Computed values

| Crystal | Space group | Method | m_e* along a [m_0] | m_e* along c [m_0] | Electron effective mass along the b axis [m_0] |
|---|---|---|---|---|---|
| Na2PbZnF8 | Cmmm | r²SCAN | 0.81 | 1.2 | 1.4 |